Simulation summary

[r2SCAN+U] ZnMo2O4 (Fd-3m, no. 227): modulus of rigidity (G) = 42 GPa, Young's modulus E = 116 GPa
[r2SCAN+rVV10] BaHg (Pm-3m): D_calc = 8.03 g cm⁻³, decomposition energy ΔEd (compound minus competing phases) = -52 meV atom⁻¹, E_coh = 2.09 eV per atom, DOS(EF) = 0.67 per eV per atom
[an independent-particle absorption spectrum (r2SCAN, shifted to HSE06's gap)] Tl2BeSiS4 (C2): calculated absorption onset relative to the band gap = 0.10 eV, birefringence (λ = 589 nm) = 0.087, n(589 nm) = 2.52
[r2SCAN meta-GGA] Mg2CoH6 (P42/mnm, no. 136): total magnetic moment per atom = 0.11 μ_B/atom
[DFT (PBEsol)] Tm5Pb3Ge (P63/mcm): D_calc = 11.29 g cm⁻³, decomposition energy ΔEd (compound minus competing phases) = -26 meV atom⁻¹, DOS(EF) = 0.56 per eV per atom
[r2SCAN+rVV10] Ag2HgGeSe3S (Cm, no. 8): total magnetic moment per atom = 0.00 μ_B/atom
[r2SCAN meta-GGA] SnBi2Sb2(01-13) (P-3m1, no. 164): work function = 4.24 eV
[r2SCAN meta-GGA] BaBiO3 (Pm-3m): total magnetic moment per atom = 0.00 μ_B/atom
[r2SCAN meta-GGA] C40 TiSi2 (P6222), (10-10) surface: γ_surf = 1.92 J/m2
[r2SCAN meta-GGA] Ra2SiO4 (Pnma, no. 62): total magnetic moment per atom = 0.00 μ_B/atom
[r2SCAN meta-GGA] Cs2Cl (R-3m, no. 166), spin-orbit: if heavy: r2SCAN resistivity of a square wire of width 8 nm at 300 K, including any spin-orbit correction = 37.8 micro-ohm cm
[DFT (PBEsol)] NiBe3 (I4/mmm, no. 139): total magnetic moment per atom = 0.00 μ_B/atom